Compound  Space group  System  Functional  sub-direct-gap refractive index n(589 nm)  Optical birefringence at λ = 589 nm (provided ħω is below the direct bandgap)
LuCsF4  P21/c, No. 14  gap: own, wavelength: 589, thickness: 500  r2SCAN with independent particles and r2SCAN's gap, at 589 nm  1.53  0.017
Be2NaKF6  P1, No. 1  gap: HSE06, wavelength: 589, thickness: 500  r2SCAN+rVV10 with independent particles and HSE06's gap, at 589 nm  1.32  0.002
Ga2Ba3N4  Pnna, No. 52  gap: HSE06, wavelength: 589, thickness: 500  r2SCAN with independent particles and HSE06's gap, at 589 nm  2.60  0.080
KP2N3F2  Pnc2  gap: HSE06, wavelength: 589, thickness: 500  r2SCAN with independent particles and HSE06's gap, at 589 nm  1.71  0.156